First-principles data

## the reaction B2* → 2 B* on Ir(211)
harmonic transition-state theory on optB88-vdW//rev-vdW-DF2 results
remark: the same calculation in rev-vdW-DF2 missed its lab check on barriers; the saddle has no imaginary mode on a rigid slab; the barrier may be too low, as DFT didn't follow the whole path
log10 of the rate constant of the forward reaction in s⁻¹ at 200 °C: 9.8
log10 of the rate constant of the forward reaction in s⁻¹ at 300 °C: 10.3
log10 of the rate constant of the forward reaction in s⁻¹ at 400 °C: 10.7
log10 of the reverse rate coefficient in s⁻¹ per surface site at 300 °C, for unit coverages of the reacting species: 1.3

## aqueous cleavage of the Si-Si bond of SiH3-SiH3 (a cluster model of silicon) by F⁻ with NH4⁺, 3 further explicit waters, etchant at 1 mol/L, its parts already together, associative path
ωB97M-V/SMD//B3LYP-D4 results
remark: this method missed its lab check; rough, as its top isn't a saddle
gas-phase electronic energy component of the Gibbs free energy of activation at 25 °C: 139.2 kJ/mol
solvation part of ΔG_act (continuum model, T = 25 °C): -92.7 kJ/mol
ZPE contribution to ΔG‡ at 25 °C: 0.9 kJ/mol
thermal contribution to the activation enthalpy (excluding zero-point energy) at 25 °C: 3.5 kJ/mol
-TΔS term in the Gibbs free energy barrier at 25 °C: 38.8 kJ/mol

## heavily doped InGaZnO4 (R3m) in which 1.4×10²¹ silicon atoms per cm³ replace 11.1% of the zinc atoms, crystal with Ga and Zn in separate layers, periodic array of neutral dopants, at the undoped r2SCAN lattice, no spin-orbit coupling
r2SCAN results
remark: not checked against measurements
Fermi energy measured from the bottom of the conduction band in the dopant-free host with as many added electrons and a uniform neutralizing background: 1.888 eV

## AlMeCl2 adsorbed on bare Mo(110), coverage 0.89 per nm², intact
r²SCAN+rVV10 results
remark: at best metastable, as a reacted form is lower in r2SCAN+rVV10
shortest Al_ads–Mo_surf bond distance: 2.63 angstrom
shortest Cl_ads–Mo_surf bond distance: 2.54 angstrom
largest Al-Cl bond length change upon adsorption: 0.359 angstrom
largest Al-C bond length change upon adsorption: 0.023 angstrom
largest C-H bond length change upon adsorption: 0.003 angstrom

## amorphous Si3N4 slab terminated by F (4.3 per nm²) and NH (4.3 per nm²), reaction RuO4 → RuO4* (with its Ru=O added across a bond of the surface's Si, which opens), 1.16 nm² cell, gas at 10 Pa
transition-state theory on HSE06-D3(BJ)//r²SCAN+rVV10 results
remark: r2SCAN+rVV10 missed its lab check on sticking probabilities; its edge-sharing tetrahedra may be unusually reactive; one patch of a glass that a learned potential made; the slab has a lower form; with estimated vibrations
log10[k(250 °C)/s⁻¹] for the adsorbed precursor state reacting: -0.5

## C adatom on Rh(111) precovered with 4.0 CO per nm², 1.01 nm² cell
optB88-vdW//rev-vdW-DF2 results
remark: the same calculation in rev-vdW-DF2 missed its lab check on clean surfaces
formation energy w.r.t. CH4(g) + H2(g): 1.63 eV
shift in adsorption energy vs. the clean surface (positive if weaker): 0.16 eV

## CCHCHCHC on the Si/Ti-terminated C54 TiSi2(131) surface (a < b < c setting)
RPBE//rev-vdW-DF2 results
remark: the same calculation in rev-vdW-DF2 missed its lab check
formation energy w.r.t. CH4(g) + H2(g): 6.68 eV

## BeTe (beryllium telluride) [F-43m], γ-line for a rigid shift of 1/2[110] on the (001) plane, between atomic planes 1.42 Å apart
PBEsol on r²SCAN geometries results
remark: not checked against measurements
unstable stacking fault energy γ_usf with relaxation only normal to the slip plane: 2130 mJ/m²

## w-GaN:In with In at 16.7% of cation sites, (0001) film at 0% biaxial strain, one quasi-random Ga40In8N48 cell
r2SCAN results
remark: not checked against measurements
longitudinal wave velocity along the c axis at constant electric displacement: 7.60 km s⁻¹

## the gas-phase dissociative electron attachment e⁻ + MoO2(OMe) → MoO(OMe)⁻ + O
CCSD(T)//ωB97X-D3(BJ) results
remark: not checked against measurements; some of this molecule's thresholds have a large triples correction
thermodynamic energy threshold E_thr at 0 K: 5.38 eV

## gaseous MoBr5, name: molybdenum pentabromide
binary-encounter-Bethe (BEB) theory on Hartree-Fock orbitals with an ωB97M-V threshold results
remark: not checked against measurements; its ionization threshold is unsure; Hartree-Fock's electronic state may differ from DFT's
total electron-impact ionization cross section at 70 eV: 22.7 Å²
total electron-impact ionization cross section at 100 eV: 21.5 Å²
total electron-impact ionization cross section at 200 eV: 16.3 Å²
total electron-impact ionization cross section at 500 eV: 9.27 Å²
total electron-impact ionization cross section at 1000 eV: 5.54 Å²

## bare Ru(0001), ordered monolayer of the phosphonic acid C2H7O3P (R-PO(OH)2 → RPO3H* + ½ H2, R = ethyl), 4.54 molecules per nm², 2 per cell
optB88-vdW on rev-vdW-DF2 geometries results
remark: not checked against measurements
energy change per molecule on reaction of the gas with the uncoated surface (negative if energy is released): -2.34 eV

## H2O adsorbed on amorphous SiO2 with 2.1 OSiMe3 and 2.1 OH per nm², coverage 0.69 per nm², intact
r²SCAN+rVV10 results
remark: distant slab atoms move, so it may depend on the cell's size; one small patch, and a learned potential made the glass; the surface is metastable, as it has a lower form
closest H···O hydrogen-bonding contact, surface O-H as donor: 1.68 angstrom
largest O-H bond length change upon adsorption: 0.013 angstrom

## Si dangling bond (backed by three O) with added Br near the interface of SiO2 on Si(001), 3.1 Å into the amorphous SiO2 from interface 1
HSE06 results
remark: one site in one model; the site was built around H, so may be tight; a lower structure may be missing; not checked against measurements
binding energy with respect to atomic Br (positive = exothermic binding), q = 0 → 0: 4.25 eV
energy required to remove Br as a free atom with E_F at the top of the Si valence band: 4.00 eV
binding energy relative to an isolated Br atom with the Fermi level at Si midgap (positive = bound): 4.25 eV
binding energy relative to an isolated Br atom with the Fermi level at the Si conduction band minimum (positive = bound): 4.25 eV

## amorphous phase of In-Ga-Zn-O with 1:2:1 cation stoichiometry, O atom (bonded to 2 In and 1 Ga; 2.63 Å from the defect) at an O vacancy (charge +2; the missing O was bonded to 2 In and 1 Ga; nearest metals Ga at 2.0 Å, In at 2.0 Å, In at 2.9 Å, In at 3.4 Å and Ga at 3.5 Å)
LAK on r²SCAN geometries results
remark: such values missed their lab check; a learned potential made the glass; includes a lasting rearrangement of the glass
NQCC C_Q for ¹⁷O: 5.35 MHz

## amorphous InGaZnO4 (cooled at 270 K/ps), O atom (bonded to 1 Ga and 3 Zn; 2.86 Å from the defect) at an O vacancy holding two H (charge 0; as two H on metals; the missing O was bonded to 3 Zn; nearest metals Zn at 1.6 Å, Zn at 2.1 Å, Zn at 2.3 Å, Zn at 3.1 Å and In at 3.7 Å)
r2SCAN results
remark: not checked against measurements; a learned potential made the glass; with the core hole its sign may differ
ΔE_B(O 1s, initial state) with respect to the pristine-film O average: 0.06 eV
initial-state O 1s core-level binding energy shift relative to the same atom in the defect-free structure: 0.16 eV

## bare Si(100), with buckled dimers (p(2×2)), Cl atom (bonded to Si of the surface; one of 3 alike) of reacted NbCl5 (split into Cl2Nb (on Si) and 3 × Cl (on Si)), coverage 0.85 per nm²
r²SCAN ΔSCF on r²SCAN+rVV10 geometries results
remark: its lab check passed, but had no case like this; other products may be lower
Cl 2p3/2 core-level binding energy (CLBE, from the surface's pre-adsorption vacuum level, aligned to one measured peak): 203.91 eV

## CuAu-I ordered In0.5Ga0.5As, Mn hopping between interstitial positions, an ordered alloy, path: the lowest for long-range travel within one plane, charge +2
r2SCAN results
remark: not checked against measurements
migration barrier: 0.73 eV
activation volume for migration (positive when the barrier increases with pressure): 3.1 Å3
dE_m/dε for in-plane biaxial strain, (001) plane (ε > 0 in tension): -15 meV/%
lowest slope of migration energy versus tensile strain among orientations, uniaxial stress along [100] (tetragonal axes): -12 meV/%
(∂E_m/∂ε)_max over orientations, uniaxial stress along [100] in the tetragonal setting, tension positive: -2 meV/%

## free-standing wurtzite (P6_3mc) GaN(10-10) slab with 6 cation layers, 2×1 cell, with 3 H2O taken up on each face per 33 Å² cell
r²SCAN+rVV10 results
remark: not checked against measurements
average surface M–N_4c bond length: 1.95 angstrom
mean QTAIM charge of surface N with 4 nearest-neighbour cations: -1.62 e
mean bond distance from surface NH to its 3 neighbouring cations: 1.95 angstrom
average Bader charge of surface NH bonded to 3 cations: -1.06 e
avg. Bader charge of surface NH3 (no cation bonds): 0.04 e
average surface M–O_3c bond length: 1.90 angstrom

## Hf0.5Zr0.5O2:Ni (6.25 cat%) in the monoclinic P21/c phase with compensating V_O on 3.12% of sites, stress-free, one quasi-random Hf15Zr15Ni2O62 cell
r2SCAN results
remark: not checked against measurements
ε_∞ (mean): 4.65

## 5-layer stack of GaSe in AbbA CaaC AbbA CaaC AbbA stacking, sites lettered from the bottom, anions in capitals
r²SCAN+rVV10 results
remark: not checked against measurements
avg. ESP at layer 2 atoms minus avg. ESP at layer 1 atoms (bottom-up numbering): 26.5 mV
areal density of electrons transferred upward from layer 1 to layer 2: -0.76 ×10¹² cm⁻²
avg. ESP at layer 3 atoms minus avg. ESP at layer 2 atoms (bottom-up numbering): -19.0 mV
areal density of electrons transferred upward from layer 2 to layer 3: 0.68 ×10¹² cm⁻²
avg. ESP at layer 4 atoms minus avg. ESP at layer 3 atoms (bottom-up numbering): 19.0 mV
areal density of electrons transferred upward from layer 3 to layer 4: -0.68 ×10¹² cm⁻²

## AlN(0001) with three NH2 and one NH3 per four surface Al atoms, reaction N-H* + MoOF4 → N-MoOF3* + HF, 1.00 nm² cell, gas at 10 Pa
transition-state theory on ωB97M-V//r²SCAN+rVV10 results
remark: r2SCAN+rVV10 missed its lab check on sticking probabilities; an unconfirmed saddle; other bonds change too; the polar slab has an unscreened field; the saddle may be that of another motion; with estimated vibrations
log k_b (base 10, backward reaction, s⁻¹) at 250 °C: 0.1
log10 of the reactive sticking coefficient at 250 °C: -4.0

## gaseous HfH3Cl⁻, doublet, anion of: chlorotrihydridohafnium
ωB97X-D3(BJ) results
Hf–H interatomic distance (central atom to ligand): 1.920 angstrom
R_Hf–Cl: 2.439 angstrom
Cl-Hf-H bond angle (min.): 104 °
max. bond angle Cl-Hf-H: 132 °
minimum H-Hf-H angle: 97 °
widest H–Hf–H angle: 127 °

## amorphous Ga-Zn oxide (Ga:Zn = 5:1), Ga atom (bonded to 4 O at 1.81 to 1.87 Å), defect-free, quenched sample 1
HSE06 on r²SCAN geometries results
remark: such values missed their lab check; a learned potential made the glass; the sign means little, as η is near 1
⁷¹Ga quadrupole coupling constant (C_Q): -11.5 MHz

## HfZrO4 [Pc], Ga on Hf's site, polar orthorhombic phase, Hf and Zr in alternate (001) planes, charge 0, spin 1/2, about C1 symmetry, nucleus: Hf with 7 O at 2.03 to 2.28 Å, 3.77 Å from the atom with the most spin
HSE06 results
remark: a lower, rearranged state exists
net unpaired spin inside the atomic Voronoi polyhedron: -0.001 electrons
d-orbital spin population in the atom's PAW sphere: -0.001 electrons

## amorphous In-Ga-Zn oxide (In:Ga:Zn = 1:1:4), Zn atom (bonded to 4 O; 3.56 Å from the defect) at an O vacancy holding one H (charge -1; as H on metal; the missing O was bonded to 1 Ga and 2 Zn; nearest metals Zn at 1.6 Å, Zn at 1.7 Å, Zn at 2.1 Å, Zn at 2.2 Å and Zn at 3.3 Å)
HSE06 on r²SCAN geometries results
remark: such values missed their lab check; a learned potential made the glass; it may ionize in a larger cell; metals trap two of the electrons, and in HSE06 such forms are almost never as stable as charge +1; includes a lasting rearrangement of the glass
⁶⁷Zn quadrupole coupling constant (C_Q): 14.3 MHz

## indium gallium oxide (amorphous, 3 In per 1 Ga), O atom (bonded to 3 In and 1 Ga at 1.97 to 2.30 Å), defect-free, quenched sample 2
r²SCAN with semicore states results
remark: such values missed their lab check; a learned potential made the glass
NQCC C_Q for ¹⁷O: 2.32 MHz

## alpha-aluminum oxide [R-3c], Ni replacing Al, charge -1, 2 unpaired electrons, no free-carrier scattering, 1e20 defects/cm³
PBEsol (partly with r²SCAN force constants) + T-matrix and Boltzmann transport results
remark: the same calculation in r2SCAN missed its lab check on dopants that give free carriers; the defect's scattering is probably a little low; leaves out scattering by the defect's spin or reorientation
average phonon-defect relaxation rate 1/τ at 2 THz, force-constant change only: 0.086 ns⁻¹
average phonon-defect relaxation rate 1/τ at 3 THz, force-constant change only: 0.45 ns⁻¹
average phonon-defect relaxation rate 1/τ at 4 THz, force-constant change only: 1.6 ns⁻¹
average phonon-defect relaxation rate 1/τ at 6 THz, force-constant change only: 13 ns⁻¹
average phonon-defect relaxation rate 1/τ at 8 THz, force-constant change only: 28 ns⁻¹
average phonon-defect relaxation rate 1/τ at 12 THz, force-constant change only: 79 ns⁻¹

## ZrO2 in the monoclinic P21/c phase with cation-site fractions of 3.12% Al and 3.12% Ga and a compensating O-site vacancy fraction of 1.56%, stress-free, one quasi-random Zr30AlGaO63 cell
HSE06 results
remark: not checked against measurements
calculated energy gap (counting any defect levels): 5.30 eV

## MoCl5 → MoCl4* + Cl* product state on amorphous Ta2O5 with 4.7 OH/nm² (relaxed, with one surface O detached and bound to Mo), reaction MoOCl4* + H2 → MoHCl4(OH)*, 1.27 nm² cell
HSE06-D3(BJ)//r²SCAN+rVV10 results
remark: not checked against measurements; one patch of a glass that a learned potential made; the precursor's own reaction is doubtful; the reference surface relaxed to a lower form; the slab has a lower form
final-state energy with products adsorbed, relative to reactants at infinite separation: 0.75 eV

## free pair of neutral nickel and cadmium atoms, lowest electronic state found, classical scattering by the repulsive part of the potential, Cd striking Ni at rest, by laboratory energy
scalar-relativistic r²SCAN results
remark: not checked against measurements
nuclear stopping cross section at 292 eV: 562 eV Å²
nuclear stopping cross section at 875 eV: 1060 eV Å²
nuclear stopping cross section at 2915 eV: 1900 eV Å²
nuclear stopping cross section at 8746 eV: 3090 eV Å²

## aqueous-phase scission of the silicon–oxygen bond in Si(OSiH3)2Cl-OSiH3 (a molecular model for SiO2) by HF, 3 further explicit waters, etchant at 1 mol/L, associative path
ωB97M-V/C-PCM//B3LYP-D4 results
remark: this method missed its lab check
free energy of the pre-reaction complex with respect to the isolated reactants at 25 °C: 41.4 kJ/mol
relative Gibbs free energy of TS1 (Si-F bond forming and 2 H transfers, 25 °C, separated reactants set to zero): 61.1 kJ/mol
free energy of intermediate 1 (adduct) at 25 °C with respect to the separated reactants: 43.5 kJ/mol
Gibbs free energy of the second transition state (H transfer) relative to the separated reactants at 25 °C: 47.7 kJ/mol
free energy of the third transition state (Si-O bond breaking) with respect to the isolated reactants at 25 °C: 51.9 kJ/mol
Gibbs free energy change from the separated reactants to the product complex at 25 °C: 42.4 kJ/mol